DFT results

Calculations on the elementary step Mo(NO)* + * → Mo* + NO* on Mo(111) with rev-vdW-DF2 (remark: this method puts whole depositions too far uphill) yield a reaction energy E_rxn, non-interacting separate adsorbates of -0.21 eV.

Calculations on SiBr3CH3* → SiBr2CH3* + Br* on the Si-terminated tetragonal MoSi2(112) surface with r2SCAN+rVV10//rev-vdW-DF2 (remark: not checked against measurements) yield a reaction energy E_rxn, non-interacting separate adsorbates of -1.52 eV.

With optB88-vdW//rev-vdW-DF2, we obtain for the reaction IrO(MeCp)* → Ir(MeCp)* + O* on Ir(111) (remark: this method puts whole depositions too far uphill) a reaction energy E_rxn, non-interacting separate adsorbates of -0.33 eV.

With optB88-vdW//rev-vdW-DF2, we obtain for dissociation of adsorbed H2O into OH* and H* on Si-terminated CoSi2(111) (remark: not checked against measurements) a reaction energy E_rxn, non-interacting separate adsorbates of -0.75 eV.

Calculations on the reaction Ru(CH2CHCHCH2)* + O* → Ru* + CH2CHCHCH2O* on Ru(10-11) with RPBE//rev-vdW-DF2 (remark: this method puts whole depositions too far uphill) yield a reaction energy E_rxn, non-interacting separate adsorbates of 0.89 eV.

With r2SCAN+rVV10, we obtain for the reaction H* + H* → H2(g) (recombinative desorption) at two neighbouring top atoms (Ga-H and Ga-H) on H-covered GaN(0001), with one Mg atom in the nearest like top site that isn't bonded to the site (H on three top atoms in four, 1.05 nm² cell) (remark: not checked against measurements; other bonds change too; the surface rearranged as it relaxed) a reaction energy with products at infinite separation of 0.27 eV, a pre-desorption reaction energy (to adsorbed products) of 0.07 eV and a ΔE_des of the gaseous product of 0.21 eV.

Calculations on the etch step (*O)2SiF2 + HF(g) + NH3(g) → (*O)SiF3 + *OH + NH3(g) (HF breaking the Si-O back bond, with NH3 as the proton's relay) on amorphous SiO2 with a surface F coverage of 4.1 nm⁻² (fourfold-coordinated Si, initially 1.56/1.58 Å from its F neighbors and 1.60/1.61 Å from its O neighbors, 1.61 Å bond dissociates, 1.45 nm² simulation cell) with rev-vdW-DF2//r2SCAN+rVV10 (remark: not checked against measurements; one patch of a glass that a learned potential made; one site of one small amorphous model; the surface is metastable, as it has a lower form) yield an energy of the separated products relative to the separated reactants of -0.31 eV, an energy change on forming the adsorbed products from the separated reactants of -1.07 eV and an E_des of the gaseous product of 0.76 eV.

With optB88-vdW//rev-vdW-DF2, we obtain for the reaction N2* → 2 N* on Rh(111) precovered with 7.9 NH per nm² (1.01 nm² cell) (remark: not checked against measurements) a reaction energy E_rxn, non-interacting separate adsorbates of 1.85 eV.

With PBE0-D3(BJ) on r2SCAN+rVV10 geometries, we obtain for the reaction Si-H + H2O → Si-OH + H2 of one molecule with one Si-H bond in non-crystalline SiC hydrogenated to 42 at.% H (cell formula Si40C44H60) (single site chosen for low product energy, bond length: 1.49 Å, attacked Si coordination: 1 H + 3 C, leaving H coordination: 1 Si) (remark: the same calculation in r2SCAN+rVV10 missed its lab check on reaction energies; the glass is a bond-switching model) an energy of reaction (referenced to the free gas and pristine glass, with the byproduct desorbed to the gas phase, negative when favorable) of -0.90 eV.

With optB88-vdW//rev-vdW-DF2, we obtain for the reaction BOCH(CH2N(CH3)2)(CH3)* → dmap* + B* on Cu(111) (dmap: 1-dimethylamino-2-propoxide) (remark: not checked against measurements) a reaction energy E_rxn, non-interacting separate adsorbates of 2.06 eV.

With rev-vdW-DF2, we obtain for the reaction CFCCHC(CF2)O* → CF2CCHCCF* + O* on Al-terminated θ-CuAl2(001) (remark: not checked against measurements) a reaction energy E_rxn, non-interacting separate adsorbates of -1.12 eV.

With optB88-vdW//rev-vdW-DF2, we obtain for the reaction NbH2Cp2* → NbH2(Cp)* + (Cp)* on Si-terminated NbSi2(10-12) (remark: this method puts whole depositions too far uphill; the surface itself rearranges) a reaction energy E_rxn, non-interacting separate adsorbates of -0.84 eV.